Computed values

Calculations on N on C's site next to Sn on C's site in C (Fd-3m) (charge 0, spin 1/2, about Cs symmetry, nucleus: C with 4 C at 1.53 to 1.55 Å, 2.34 Å from the atom with the most spin, mean of 2 alike) with HSE06 yield a ¹³C Fermi contact term a of 41.2 MHz, an anisotropic ¹³C HFC A_aniso (A∥ = A_iso + 2A_aniso) of 3.66 MHz, an atomic spin population (Voronoi partitioning) of 0.034 electrons, a s-orbital spin population in the atom's PAW sphere of 0.006 electrons and a PAW-sphere p spin population of the atom of 0.017 electrons.